DFT results

Calculations on AlNbZr (#47) with r2SCAN yield a calculated VBM–CBM gap of 0.0 eV.
Calculations on B5Os6 (#194) (non-spin-polarized) with r2SCAN yield a mean atomic volume of 11 A^3/atom.
Calculations on Ni3Sc3Y2 (#56) with r2SCAN (remark: the magnetic order is undecided) yield a largest atomic magnetic moment of 0.08 μB, a magnetisation μ0M of 0.04 T, a modulus of the electron spin polarization P(EF) of 2 % and a ferromagnetic stabilization energy relative to the lowest competing magnetic order of 2 meV per magnetic atom.
Calculations on C2FeMn4V (#2) with r2SCAN yield a magnetic moment of 0.2 μB/atom.
Calculations on Au2O3SSe3 (#1) with r²SCAN+rVV10 yield a density ρ of 6.59 g/cm3 and a formation energy ΔEcp relative to the most competing phases of -4 meV per atom.
With r²SCAN+rVV10, we obtain for the (103) surface of Bi2Mg8Te5 (I-4m2) (remark: may be polar) a surface energy σ of 0.5 J m⁻².
Calculations on the H2InO4Tl(0001) surface (#166) with r²SCAN+rVV10 yield a surface energy σ of 0.6 J m⁻².
With r²SCAN+U, we obtain for NaFe3Pt2O9 (R-3c) (remark: the magnetic order is undecided) a largest atomic magnetic moment of 3.80 μB, a magnetisation μ0M of 0.35 T and a ferromagnetic stabilization energy relative to the lowest competing magnetic order of -227 meV per magnetic atom.
Calculations on LaO5RuSi (#2) with r2SCAN yield a density ρ of 5.88 g/cm3, a formation energy ΔEcp relative to the most competing phases of 97 meV per atom and a cohesive energy of 6.28 eV atom⁻¹.
Calculations on the (10-10) surface of Ca3Sc2O6 (R-3c) with r2SCAN yield a surface energy σ of 1.2 J m⁻².
With r2SCAN, we obtain for Co3Ga2Sc3Sn (#189) a density ρ of 6.28 g/cm3, a cohesive energy of 4.32 eV atom⁻¹ and a N(EF) of 0.42 per eV per atom.
With r2SCAN, we obtain for Cs2K4CdP2Te (R-3m) a density ρ of 2.76 g/cm3 and a cohesive energy of 2.16 eV atom⁻¹.
Calculations on Bi2Mg10Te7 (C2) (light: 520, lifetime: 1, gap: HSE06, bands: semilocal, hole mobility: 15) with HSE06, with r²SCAN's spin-orbit correction (remark: with an input set by hand) yield a calculated cell absorber Eg of 1.91 eV.
In experiments on Co2O3 (phase not stated), the band gap is 1.8 eV (approximate value). With r²SCAN+U, we obtain for Co2O3 (dicobalt trioxide) (#12) a calculated VBM–CBM gap of 1.4 eV.
Calculations on VAg2As2 (C2/m) with r²SCAN+rVV10 yield a density ρ of 8.43 g/cm3, a formation energy ΔEcp relative to the most competing phases of 34 meV per atom, a cohesive energy of 3.72 eV atom⁻¹ and a N(EF) of 0.19 per eV per atom.
Calculations on Hf2PtS5 (#12) with r²SCAN+rVV10 yield a magnetic moment of 0.0 μB/atom.
Calculations on Ge2In3 (#166) with r2SCAN yield a calculated VBM–CBM gap of 0.0 eV.
Calculations on Fe2LiO12P3 (#148) with r²SCAN+U yield a mean atomic volume of 12 A^3/atom.
With r²SCAN+D4, we obtain for the Nb2SSe8V(001) surface (#11) a surface energy σ of 0.2 J m⁻².
Calculations on SiTi3 (#86) with r2SCAN yield a magnetic moment of 0.0 μB/atom.
With r²SCAN+DMFT at 600 K with a fixed double counting, paramagnetic, we obtain for Al4MnRh3 (#229) (double counting: fixed, bands: r2scan, kelvin: 600) a PM-state E_gap (DMFT) of 0.0 eV, a maximum single-axis long-lived local moment of the paramagnetic phase from DMFT of 1.09 μB and a largest single-axis instantaneous local moment from dynamical mean-field theory of 2.08 μB.
Calculations on O5V4 (#87) with r²SCAN+U yield an E_f of -2.3 eV atom⁻¹.
Calculations on MoN4Sc2 (#74) with r2SCAN yield a mean atomic volume of 12 A^3/atom.
Calculations on Ag3O2Zn (#11) with r2SCAN yield an E_f of -0.5 eV atom⁻¹.